Computed values

With LAK ΔSCF on r2SCAN geometries, we obtain for an In atom (with a share of the trapped electrons; neighbours O at 2.10, 2.10, 2.29, 2.42 and 2.51 Å; nearest metal In at 2.88 Å; 3.04 Å from the defect) at interstitial H (charge -1; as a hydroxyl; nearest metals Ga at 2.5 Å, In at 2.6 Å, In at 2.7 Å, In at 3.0 Å and In at 3.2 Å) in In-Ga-Zn oxide (amorphous, 2:3:1 metal atomic ratio) (remark: not checked against measurements; a learned potential made the glass; it may ionize in a larger cell; metals trap two of the electrons, and in HSE06 such forms are almost never as stable as charge +1; without the cell's charged background, about 0.2 eV higher per unit of positive charge) a ΔBE(In 3d) relative to the In mean in the defect-free film of -0.65 eV.
With r2SCAN+rVV10//rev-vdW-DF2, we obtain for the reaction Ru(tmm)(CO)3* → Ru(tmm)(CO)2* + CO* on Al-terminated RuAl(100) precovered with 3.1 CH3CH(CH2)CH3 per nm² (1.61 nm² cell, tmm: trimethylenemethane) (remark: the same calculation in rev-vdW-DF2 missed its lab check on clean surfaces' barriers) a reaction barrier measured from the adsorbed reactant of 0.31 eV and a ΔE_a,app (covered − clean), with gas-phase reference states of 0.31 eV.
Calculations on the band of the skeletal bend at CH bonded to two C and two Mo (mixed with the skeletal bend at C bonded to two C and two Mo; the higher in wavenumber of 2 such; one mode per cell) at the reacting site after the step C5H5* → C5H4* + H* (earlier: Cp is adsorbed alone) on uncovered (110) face of molybdenum (1.1 nm² surface cell) with r2SCAN+rVV10 (remark: the product may have lower forms) yield a contribution of the assigned motion to the band of 41 %.
Calculations on Zn on Si's site next to interstitial O in diamond cubic Si [Fd-3m] (net spin 1 μB at charge -1 and 0 μB at charge -2) with DD-r2SCAN (remark: the pair isn't bound at some charges; such values missed their lab check) yield a relaxation energy in charge state -1, from the equilibrium geometry of charge state -2 of 0.31 eV and a relaxation energy in charge state -2, from the equilibrium geometry of charge state -1 of 0.30 eV.
Calculations on a surface Si atom (bonded to 3 N, and to O of the adsorbate; 0.2 Å below the adsorbate-free surface's top heavy atom) beside reacted O2 (turned into HO2 (with H from the slab, on Si)) on β-Si3N4(0001) with 6.0 Si-H and 6.0 NH per nm² (surface coverage 0.67 nm⁻²) with HSE06 ΔSCF on r2SCAN+rVV10 geometries (remark: its lab check passed, but had no case like this; other products may be lower) yield a Si 2p3/2 core ionization energy (relative to the vacuum level of the surface with no adsorbate, calibrated using one experimental peak) of 105.91 eV and a Si 2p3/2 binding energy shift relative to the substrate peak of 0.30 eV.
With BEEF-vdW on rev-vdW-DF2 geometries, we obtain for an ordered monolayer of the alcohol C8H18O (R-OH → RO* + ½ H2, R = octyl) on clean TiN(100) (areal density 3.74 nm⁻², 1-molecule supercell) (remark: this kind of calculation missed its lab check; such changes were mostly too negative) a work function change upon coating of 0.14 eV.
With ωB97M-V/SMD//B3LYP-D4, we obtain for the aqueous cleavage of the Ge-O bond of GeH(SiH3)2-OH (a cluster model of SiGe) by HF (3 further explicit waters, etchant at 1 mol/L, associative path) (remark: this method missed its lab check; the change with temperature is unreliable) a ΔG‡(80 °C, largest rise from reactants or any earlier minimum) of 72.3 kJ mol⁻¹ and a base-10 logarithm of the per-bond Eyring rate in s⁻¹ at 80 °C and an etchant concentration of 1 mol L⁻¹ of 2.2.
With HSE06 on r2SCAN geometries, we obtain for a Ga atom (bonded to 4 O; 3.81 Å from the defect) at interstitial H (charge -1; as a hydroxyl; nearest metals Zn at 2.5 Å, Zn at 2.6 Å, In at 2.8 Å, Ga at 3.0 Å and In at 3.2 Å) in In-Ga-Zn oxide (amorphous, 2:1:3 metal atomic ratio) (remark: such values missed their lab check; a learned potential made the glass; it may ionize in a larger cell; metals trap two of the electrons, and in HSE06 such forms are almost never as stable as charge +1; includes a lasting rearrangement of the glass) a ⁷¹Ga C_Q of 16.9 MHz.
With rev-vdW-DF2, we obtain for the reaction Ni(CH2CHCH2)* → Ni* + CH2CHCH2* on Ni(111) a Ni-C bond length in the transition state (breaking bond) of 2.65 Å, a ν‡ (magnitude of the imaginary frequency, fixed slab) of 52 cm⁻¹, a net Bader charge of the adsorbate at the transition state of -0.16 e and a ZPE correction to E_a,fwd of -0.05 eV.
With DD-r2SCAN, we obtain for Cl on O's site next to F on O's site in alpha-Al2O3 [R-3c] (in its lowest form at each charge) (remark: the pair may not be bound; not checked against measurements) a defect relaxation volume in charge state +2 at E_F = E_VBM of 15.1 Å^3, a relaxation volume for q = +2, E_F at the CBM of 31.2 Å^3, a gradient of formation energy against tensile biaxial strain, (001) plane, charge +2, p-type limit (E_F at VBM) of -144 meV/%, a minimum ∂E_form/∂ε over orientations, uniaxial tension along [100] with lateral relaxation, charge state +2, Fermi level at E_v of -97 meV/% and a formation energy change per unit tensile strain under [100] uniaxial stress, highest value over orientations, q = +2, E_F at the valence band maximum of -27 meV/%.
With r2SCAN meta-GGA, we obtain for an O atom (bonded to 2 In and 1 Ga; 3.83 Å from the defect) at interstitial H (charge -1; as H on metal; nearest metals Ga at 1.8 Å, In at 1.9 Å, In at 3.0 Å, In at 3.6 Å and In at 3.7 Å) in amorphous In-Ga oxide (In:Ga = 1:1) (remark: such values missed their lab check; a learned potential made the glass; usually not the lowest form at this charge; includes a lasting rearrangement of the glass) an electric quadrupole coupling constant C_Q of the O-17 nucleus of -2.54 MHz and a η_Q of 0.80.
With B3LYP-D4/C-PCM, we obtain for the second intermediate in the aqueous oxidation of the In-P bond of In(OH)2(H2O)-PH2 (a cluster model of InP) by Br2 (3 further explicit waters, etchant at 1 mol/L, multistep oxidation; at this point: with the bond whole and no new group other than water on the metal after the oxidant has split) an In–P distance to the leaving group of 2.867 Å.
Calculations on N on O's site in amorphous In-Ga-Zn oxide (In:Ga:Zn = 1:1:4) (at an O site originally bonded to Ga at 1.83 Å, Zn at 1.98 Å, In at 2.05 Å) with r2SCAN meta-GGA (remark: a learned potential made the glass; not checked against measurements, and a related check on crystals missed; the RPA puts such levels lower in energy; one site in one model; includes a lasting rearrangement of the glass) yield a (+/-) defect level below the bottom of the conduction band of 0.12 eV.
With optB86b-vdW on r2SCAN geometries, we obtain for dissolved Rh in TiC [Fm-3m] (rich limits set by the pure elements or spontaneous vacancies, ignoring other compounds) (remark: the same calculation in r2SCAN missed its lab check; this route is in doubt) an equilibrium activation energy for diffusion by the Ti vacancy mechanism, relative to its most stable site (Ti-rich limit) of 9.50 eV and an equilibrium activation energy Q for diffusion via Ti vacancies in the C-rich limit, measured from its lowest-energy site of 8.64 eV.
With r2SCAN meta-GGA, we obtain for a Ga atom (bonded to 4 O; 3.49 Å from the defect) at an O vacancy (charge 0; the missing O was bonded to 2 Ga and 2 Zn; nearest metals Zn at 1.5 Å, Ga at 1.5 Å, Zn at 2.3 Å, Ga at 2.3 Å and Ga at 3.5 Å) in In-Ga-Zn oxide (amorphous, 1:3:2 metal atomic ratio) (remark: not checked against measurements; a learned potential made the glass; with the core hole its sign may differ) a Ga 1s BE shift (initial state only) vs. mean Ga BE of the defect-free film of 0.28 eV and a defect-induced initial-state shift in the Ga 1s binding energy of the same atom of 0.06 eV.
With a mean-field microkinetic model on r2SCAN+rVV10//rev-vdW-DF2 (worse than guessing on published processes), we obtain for three-step thermal ALD of Ti5Si3 on Si/Ti-terminated Ti5Si3(0001) (Ti(N(CH3)2)4 pulse, then SiCl4, then H2) (doses: 10 Pa for 2 s then 100 Pa for 10 s then 100 Pa for 10 s, with 5 s purges) (remark: this model missed its lab check; the model has no sink for the precursor's carbon, so any that stays limits growth; some by-products' volatility is assumed; no growth of Ti5Si3, with solid TiCl3 favoured; that may be false, as this functional puts deposition too far uphill) a net growth per cycle of silicon at a deposition temperature of 100 °C of 0.00 atoms/nm², a net growth per cycle of titanium at a deposition temperature of 100 °C of 0.00 atoms/nm², a net growth per cycle of silicon at a deposition temperature of 200 °C of -0.021 atoms/nm² and a net growth per cycle of titanium at a deposition temperature of 200 °C of -0.034 atoms/nm².
Calculations on a C atom (in C6H18N3Zr; bonded to 3 H and N; one of 6 alike) of reacted Zr(NMe2)4 (split into C6H18N3Zr (on Hf and O) and C2H7N (with H from the slab, with no bond to the surface)) on hydroxylated monoclinic HfO2(-111) surface (2.3 terminal OH/nm², 2.3 bridging OH/nm²) (surface coverage 0.76 nm⁻²) with HSE06 ΔSCF on r2SCAN+rVV10 geometries (remark: not checked against measurements; other products may be lower) yield a C 1s core-level shift (CLS) vs. gas-phase Zr(NMe2)4 C bonded to 3 H and N, mean of 8 alike atoms of -0.16 eV.
Calculations on Br at an interstitial site (Br_i) in palladium (Pd) [No. 225] (minimum-energy position, CN = 6 (Br–Pd), via dissociation of HBr into dissolved Br and free H2) with r2SCAN+rVV10 on rescaled r2SCAN geometries (remark: not checked against measurements; run without spin, though r2SCAN would give the crystal moments; the small cell strains the interstitial, raising its energy) yield an energy of solution ΔE_sol (ZPE not included) of 4.43 eV and a ZPE-corrected solution energy (ZPE from r2SCAN) of 4.45 eV.
Calculations on the first transition state in the aqueous cleavage of the B-N bond of B(NH2)2-NHB(NH2)2 (a cluster model of boron nitride) by F⁻ (3 further explicit waters, etchant at 1 mol/L, associative path; at this point: B-F forms) with B3LYP-D4/C-PCM yield a B–N distance to the leaving group of 1.465 Å, an imaginary frequency magnitude of 228 cm⁻¹, a B···F distance for the bond being formed of 1.985 Å and an angle θ between the incipient bond and the bond to the leaving group (LG) of 101 degrees.
Calculations on a Br atom (bonded to Ti) of intact adsorbed TiBr4 on Ru(0001) with one hcp-bound O atom per four top-layer Ru atoms (2×2 periodicity) (surface coverage 0.99 nm⁻²) with PBEsol ΔSCF on r2SCAN+rVV10 geometries (remark: not checked against measurements; partly dissociated, with a bond stretched by over 18%; at best metastable, as a reacted form is lower; a bond of the surface opens) yield a ΔBE(Br 3d5/2) vs. Br bonded to Ti in TiBr4(g) (adsorbate-free surface work function Φ added) of -2.36 eV.
With rev-vdW-DF2, we obtain for the reaction RhO(EtCp)* → RhO* + (EtCp)* on Rh(100) (remark: this method puts whole depositions too far uphill; a bond is so stretched that an adsorbate may be little more than its pieces) an energy of reaction with all species adsorbed separately of -0.25 eV.
With PBE0-D3(BJ)//ωB97X-D3(BJ), we obtain for gaseous AuCl3 (name: gold trichloride) an adiabatic electron affinity (AEA) of 4.45 eV.
With DD-PBE0 on HSE06 geometries, we obtain for Rh on Hf's site in HfZrO4 [Pc] (polar orthorhombic phase, Hf and Zr in alternate (001) planes, charge -2, spin 1/2, about C1 symmetry, nucleus: O with 2 Zr at 2.14 to 2.22 Å, 1 Rh at 2.15 Å and 1 Hf at 2.22 Å, 2.15 Å from the atom with the most spin) an isotropic hyperfine parameter a for ¹⁷O of -9.05 MHz, an anisotropic ¹⁷O hyperfine coupling constant b (A∥ = a + 2b) of -1.34 MHz, an electric quadrupole interaction constant eQV_zz/h of O-17 of -1.81 MHz and an atomic spin population (Voronoi partitioning) of 0.005 electrons.
Calculations on the Ga–Zn complex (Ga_Zn–Zn_Ga) in indium gallium zinc oxide (InGaZnO4) [No. 10] (cation-ordered structure, total magnetic moment 1 μB for q = +1 and 0 μB for q = 0, metastable configuration at q = +1) with HSE06 hybrid DFT yield a configuration coordinate displacement ΔQ for the +1/0 transition of 2.81 amu^½ Å and a ΔR_max between charge states +1 and 0 of 0.15 Å.
Calculations on an H atom (neighbours Zn at 1.85 Å (which has 4 O), Ga at 1.87 Å (4 O), In at 1.97 Å (4 O); nearest O at 2.46 and 2.58 Å) at an O vacancy holding two H (charge 0; as two H on metals; the missing O was bonded to 1 In, 2 Ga and 1 Zn; nearest metals Ga at 1.7 Å, Zn at 1.8 Å, In at 2.2 Å, Ga at 3.1 Å and In at 3.7 Å) in amorphous In-Ga-Zn oxide (In:Ga:Zn = 2:1:1) with LAK on r2SCAN geometries (remark: such values missed their lab check, which had only other elements; a learned potential made the glass) yield a nuclear quadrupole coupling constant C_Q of ²H of -0.033 MHz and a η_Q of 0.67.
Calculations on the band of the Si-O stretch of OH bonded to Si (mixed with the bend of OH bonded to Si; motion of the slab's own bonds; one mode per cell) at the reacting site before the step Hf-O-H* + Ti(OMe)4 → Hf-O-Ti(OMe)3* + MeOH (earlier: HfCl4 binds at O-H and loses Cl as HCl, then H2O replaces the grafted group's Cl with OH, releasing HCl (three times)) on hydroxylated α-cristobalite SiO2(101) (single silanols, 4.9 OH/nm²) (1.6 nm² surface cell) with GGA-PBEsol (remark: not checked against measurements) yield an IR intensity per cell with the field normal to the surface of 35 km/mol.
With r2SCAN ΔSCF on r2SCAN+rVV10 geometries, we obtain for a C atom (in C2H6GaO; bonded to 2 H, C and Ga) of the adsorbed product of the step O-GaEt2* + H2O → O-GaEt(OH)* + C2H6 (earlier: GaEt3 binds at O-H and loses Et as C2H6) on hydroxylated β-Ga2O3(010) surface with 5.8 terminal and 5.8 bridging OH groups per nm² (surface coverage 0.73 nm⁻²) (remark: its lab check passed, but had no case like this; the product may have lower forms) a C 1s core ionization energy (relative to the vacuum level of the surface with no adsorbate, calibrated using one experimental peak) of 289.42 eV.
Calculations on the product complex of the gas-phase reaction MoH2Cp2 + SiH(NH2)3 → MoH3Cp + Si(NH2)3(cyclo[CHCHCHCHCH]) (singlet; second reactant: a molecular model of a hydride on nitride; surface modeled: silicon nitride) with r2SCAN-D4//ωB97X-D3(BJ) (remark: not checked against measurements) yield a H − H(separated reactants) at 298 K of 54.7 kJ mol⁻¹.
Calculations on W on Si's site in Ni3Si [Pm-3m] with r2SCAN meta-GGA (remark: not checked against measurements) yield a solution energy of W relative to bulk W and bulk Si of 1.79 eV.
Calculations on Si nitride Si-N scission by NH3 (Si(NH2)3-NH2 cluster, aqueous phase) (plus 3 explicit H2O, etchant conc. 1 M, proceeding associatively) with r2SCAN-D4/SMD//B3LYP-D4 (remark: this method missed its lab check) yield a reactant-complex free energy at 25 °C, referenced to the free reactants of 12.5 kJ mol⁻¹, a ΔG‡(TS1) vs. separated reactants (Si–N formation, 25 °C) of 52.4 kJ mol⁻¹, a free energy of intermediate 1 (adduct) at 25 °C with respect to the separated reactants of 48.9 kJ mol⁻¹, a ΔG(separated reactants → TS2) at 25 °C (H transfer) of 52.4 kJ mol⁻¹, a Gibbs free energy of the second intermediate (adduct) relative to the separated reactants at 25 °C of 50.6 kJ mol⁻¹ and a ΔG‡ for H transfer via TS3 measured from the separated reactants at 25 °C of 52.7 kJ mol⁻¹.
With LAK ΔSCF on r2SCAN geometries, we obtain for an O atom (of a hydroxyl; neighbours Zn at 1.95 Å (which has 4 O), Zn at 1.95 Å (4 O), In at 2.64 Å (4 O); H at 0.979 Å; 0.98 Å from the defect) at interstitial H (charge -1; as a hydroxyl; nearest metals Zn at 2.3 Å, Zn at 2.4 Å, Ga at 2.6 Å, Zn at 2.8 Å and Ga at 3.1 Å) in In-Ga-Zn oxide (amorphous, 1:2:1 metal atomic ratio) (remark: a learned potential made the glass; metals trap two of the electrons, and in HSE06 such forms are almost never as stable as charge +1; without the cell's charged background, about 0.2 eV higher per unit of positive charge) a ΔBE(O 1s) relative to the O mean in the defect-free film of 0.61 eV.
Calculations on the reaction Ni(iPr-amd)* + H* → Ni* + HiPr-amd* on Ni/Si-terminated NiSi(010) (axes b < a < c) (HiPr-amd: N,N'-diisopropylacetamidine, iPr-amd: N,N'-diisopropylacetamidinate) with optB88-vdW//rev-vdW-DF2 (remark: this method puts whole depositions too far uphill) yield an energy of reaction with all species adsorbed separately of 0.24 eV.